First-principles data

Calculations on MoSi2(001) (I4/mmm)/CaSnO3(001) (Pnma) with r2SCAN+rVV10 with HSE06 band edges (remark: this method failed a lab check: a barrier's change between two metals on one substrate) yield an electron barrier height of 0.441 eV and a hole barrier height of 3.77 eV.
With r2SCAN+rVV10, we obtain for Fm-3m NaCl(100) on R-3 CaSnO3(10-14), fit 2 a W_sep of 0.506 J m-2, a closest atomic contact across the interface of 2.25 angstrom and an interface dipole (ID) of -0.636 eV.
With r2SCAN meta-GGA, we obtain for Co4Fe5B2 (I4_1/amd) an atomic volume of 10.2 Å^3/atom.
With r2SCAN+rVV10, we obtain for AuZn(110) (Pm-3m) on a BN(0001) (P6_3/mmc) substrate, coincidence cell 2 (remark: this method failed a lab check: work of separation) a W_sep of 0.443 J m-2.
With r2SCAN+rVV10, we obtain for P4/nmm LaOCl(001) on P4/nmm LaOF(001) a W_sep of 1.26 J m-2, a closest atomic contact across the interface of 2.47 angstrom and an interface dipole (ID) of 0.397 eV.
Calculations on Ca3PN(110) (Pm-3m) on an AlF3(10-14) (R-3c) substrate with r2SCAN+rVV10 yield a W_sep of 1.06 J m-2, a closest atomic contact across the interface of 2.26 angstrom and an interface dipole (ID) of -3.52 eV.
Calculations on Nd2O2Se(0001) (P-3m1) on a HfS2(0001) (P-3m1) substrate with r2SCAN+rVV10 yield a W_sep of 0.372 J m-2, a closest atomic contact across the interface of 2.90 angstrom and an interface dipole (ID) of -0.359 eV.
With r2SCAN+rVV10, we obtain for RuO2(101) (P4_2/mnm) on an AlTaO4(001) (Pbcn) substrate, coincidence cell 2 a closest atomic contact across the interface of 1.91 angstrom and an interface dipole (ID) of -1.28 eV.
With r2SCAN with HSE06 band edges, we obtain for Au3Ta deposited on a-ZrO2 (remark: a learned potential made the glass; doubtful) a hole barrier height of 3.46 eV.
Calculations on Nb2PS (P-6m2) with r2SCAN meta-GGA yield an atomic volume of 15.8 Å^3/atom.
Calculations on C2/m TaAs2(10-1) on P63mc CuI(10-10) with r2SCAN+rVV10 yield a closest atomic contact across the interface of 2.36 angstrom and an interface dipole (ID) of 0.225 eV.
With r2SCAN+rVV10 with HSE06 band edges, we obtain for a bilayer with ZrS3 on top of antimonene (remark: this method failed a lab check: barrier for holes) a hole barrier from the bottom layer into the top layer of 1.63 eV.
With r2SCAN+rVV10, we obtain for SrO(100) (Fm-3m) on a CdTe(110) (F-43m) substrate a W_sep of 0.386 J m-2, a closest atomic contact across the interface of 2.22 angstrom and an interface dipole (ID) of -1.67 eV.
Calculations on Sn2GeN4 (Fd-3m) with HSE06 hybrid DFT yield an electron Fermi-surface complexity factor calculated with the HSE06 hybrid functional of 1, a HSE06 electron effective mass along the lightest direction of 0.16 mₑ, a HSE06 electron effective mass along the heaviest direction of 0.16 mₑ, a smallest HSE06 direct gap between the first and second conduction bands near the band edge of 0.46 eV, an assured Fermi surface complexity factor for electrons from HSE06 of 1 and an assured DOS mass md* for electrons from HSE06 of 0.16 mₑ.
With r2SCAN+rVV10, we obtain for K2O(111) (Fm-3m) on a BaCu2O2(112) (I4_1/amd) substrate, coincidence cell 2 a W_sep of 0.329 J m-2, a closest atomic contact across the interface of 2.64 angstrom and an interface dipole (ID) of -1.48 eV.
Calculations on the junction between Al0.0625Ga0.9375As0.4375Sb0.5625 and In0.4375Al0.1875Ga0.375As0.875Sb0.125, pseudomorphic on InP(001) with HSE06+SOC yield an electron barrier from the first layer into the second layer of -0.328 eV, a hole barrier from the first layer into the second layer of 0.348 eV, a theoretical band gap Eg of the first layer of 0.777 eV and a theoretical band gap Eg of the second layer of 0.797 eV.
With r2SCAN meta-GGA, we obtain for WSrBa2O6 (C2/m) an atomic volume of 15.8 Å^3/atom.
With r2SCAN+rVV10, we obtain for Co(10-11) (P6_3/mmc) on a PtGe(001) (Pnma) substrate a W_sep of 3.08 J m-2, a closest atomic contact across the interface of 2.31 angstrom and a contact potential difference Φ(film) − Φ(substrate) of 0.243 eV.
With r2SCAN+rVV10 with HSE06 band edges, we obtain for a CuAlS2(103) (I-42d)/CuInS2(103) (I-42d) stack a hole barrier from the film into the substrate of -0.329 eV and an electron barrier from the substrate into the film of 1.62 eV.
Calculations on Ti5Si4(001) (P4_12_12)/AgInTe2(001) (I-42d) with r2SCAN+rVV10 with HSE06 band edges (remark: this method failed a lab check: a barrier's change between two metals on one substrate) yield an electron barrier height of 0.276 eV and a hole barrier height of 0.521 eV.
Calculations on an InGaP2(100) (P-4m2) [zincblende (110)]/Sr2SnS4(010) (Ama2) stack with r2SCAN+rVV10 with HSE06 band edges yield a hole barrier from the film into the substrate of 1.66 eV and an electron barrier from the substrate into the film of -0.149 eV.
With r2SCAN meta-GGA, we obtain for MgVSiO4 (Imma) a maximum local moment m_max of 2.07 μB, a magnetic polarization J of 0.00 T and a lowest energy among non-FM spin configurations, referenced to FM of -306 meV per magnetic atom.
With r2SCAN+rVV10, we obtain for Fm-3m MgO(100) on Pnma BaCeO3(001) a W_sep of 0.867 J m-2, a closest atomic contact across the interface of 2.07 angstrom and an interface dipole (ID) of 0.345 eV.
With r2SCAN+rVV10, we obtain for Y2C(0001) (R-3m) on a Zr2Se(010) (Pnnm) substrate a W_sep of 2.22 J m-2, a closest atomic contact across the interface of 2.95 angstrom and a contact potential difference Φ(film) − Φ(substrate) of 0.250 eV.
With r2SCAN meta-GGA, we obtain for Sc4CN3 (P4/mmm) a formation enthalpy of -1.67 eV atom⁻¹.
Calculations on a Li2ZrF6(10-11) (P-31m)/BiTaO4(110) (Pnna) stack with r2SCAN+rVV10 with HSE06 band edges yield a hole barrier from the film into the substrate of -2.52 eV and an electron barrier from the substrate into the film of 2.25 eV.
Calculations on RuNiTa2 (Fm-3m) with r2SCAN meta-GGA yield a calculated density of 14.36 g cm⁻³, an energy relative to competing phases of 194 meV per atom, a cohesion energy of 6.88 eV atom⁻¹ and a Fermi-level density of states of 1.00 per eV per atom.
Calculations on a BeO(11-20) (P6_3mc)/CaCN2(11-20) (R-3m) stack with r2SCAN+rVV10 with HSE06 band edges yield a hole barrier from the film into the substrate of -2.65 eV and an electron barrier from the substrate into the film of 2.09 eV.
Calculations on Ta3B2C (Cmmm) (partner: Al(001)) with r2SCAN+rVV10 yield a work of adhesion to Al(001) (r2SCAN+rVV10) of 2.50 J m-2, a wetting ratio Wad/2γ with Al(001) (r²SCAN+rVV10) of 1.02 and an interfacial energy γ with the aluminum (001) surface calculated using r2SCAN+rVV10 of 0.88 J m-2.
With DFT (PBEsol), we obtain for CoTaSi (Pnma) a calculated density of 11.46 g cm⁻³ and a Fermi-level density of states of 0.24 per eV per atom.
Calculations on Ti3PbCa4O12 (P-1) with r2SCAN meta-GGA yield a bulk elastic modulus of 174 GPa.
With r2SCAN+rVV10 with HSE06 band edges, we obtain for a LiBr(100) (Fm-3m)/AgScSe2(10-14) (P-3m1) stack, coincidence cell 2 a hole barrier from the film into the substrate of -2.29 eV and an electron barrier from the substrate into the film of 2.49 eV.